Zr3MnO in Pm-3m (-2% uniaxial strain along [110]) was studied in hybrid DFT (HSE06), where its lowest Γ-point phonon frequency excluding acoustic modes (imaginary reported as negative) equals 154.8 cm^-1.